When Ni2Au2Sn3 (Amm2) is calculated with PET-OMat-S (machine-learned potential), the mean atomic volume is 19.6 Å^3/atom.